- radium oxide in P6_3mc: PET-MAD-S 1.6 (machine-learned potential) average volume per atom 28.4 Å³/atom
- ordered Ga0.5Al0.5P0.5As0.5 in Pmm2, -3% biaxial strain in the (001) plane, other dimensions held: DFT-PBEsol strain energy E_s 23.36 meV atom⁻¹, average in-plane stress (tensile positive) -6.066 GPa